First-principles data

Q: What does PBEsol+DMFT give for NiS₂ (Pnnm)?
A: The largest paramagnetic-state d-shell local moment at long times is 0.440 μ_B, the max. d-shell μ_inst is 1.123 μ_B and the quasiparticle mass renormalization is 1.832.

Task: estimate the PBEsol+DMFT result for a substitutional Ir impurity at the Ru site in Al₄Ni₂CoRu (P4/mmm) (site fraction 1/4).
Answer: largest paramagnetic-state d-shell local moment at long times 0.323 μ_B and max. d-shell μ_inst 1.344 μ_B

Q: What does PBEsol+DMFT give for L12 Pd₃V?
A: The largest paramagnetic-state d-shell local moment at long times is 1.631 μ_B and the max. d-shell μ_inst is 2.384 μ_B.

Task: estimate the PBEsol+DMFT result for a substitutional Sr impurity at the Ba site in RuBa₂LiO₆ (Fm-3m) (site fraction 1/8).
Answer: largest paramagnetic-state d-shell local moment at long times 0.456 μ_B and max. d-shell μ_inst 1.744 μ_B

Q: What does PBEsol+DMFT give for a thin (10-10)-oriented layer of CrTaGe (film thickness ~12 Å, plane indexed on the ordered lattice, W replacing the outermost Ta atoms)?
A: The largest paramagnetic-state d-shell local moment at long times is 2.532 μ_B and the max. d-shell μ_inst is 3.077 μ_B.

Task: estimate the PBEsol+DMFT result for a substitutional Mo impurity at the Nb site in NbRb₂SeCl₅ (I4mm) (site fraction 1/4).
Answer: largest paramagnetic-state d-shell local moment at long times 1.051 μ_B and max. d-shell μ_inst 1.874 μ_B

Q: What does PBEsol+DMFT give for Fe₂Si (P-3m1)?
A: The largest paramagnetic-state d-shell local moment at long times is 2.320 μ_B and the max. d-shell μ_inst is 2.587 μ_B.

Q: What does PBEsol+DMFT give for the (110) facet of GaCoFe₄ (P4/mmm) (8.1 Å slab)?
A: The largest paramagnetic-state d-shell local moment at long times is 2.475 μ_B and the max. d-shell μ_inst is 2.732 μ_B.

Task: estimate the PBEsol+DMFT result for the (110) facet of MoW₂ZrN₂ (P4mm) (4.3 Å slab).
Answer: largest paramagnetic-state d-shell local moment at long times 0.218 μ_B, max. d-shell μ_inst 1.822 μ_B and quasiparticle mass renormalization 1.062

Q: What does PBEsol+DMFT give for Zr substituting for Ti (site 1 of 3) in HfTi5N5 (C2/m) (10% Zr)?
A: The largest paramagnetic-state d-shell local moment at long times is 0.159 μ_B and the max. d-shell μ_inst is 1.527 μ_B.

Q: What does PBEsol+DMFT give for the (11-20) facet of TiNiLa₂O₆ (R-3) (8.3 Å slab) (remark: not the ground state)?
A: The largest paramagnetic-state d-shell local moment at long times is 1.848 μ_B and the max. d-shell μ_inst is 1.896 μ_B.

Q: What does PBEsol+DMFT give for a neutral Sn-on-Ni antisite in NiSn2 (Fm-3m) (24-atom cell)?
A: The largest paramagnetic-state d-shell local moment at long times is 0.061 μ_B and the max. d-shell μ_inst is 0.945 μ_B.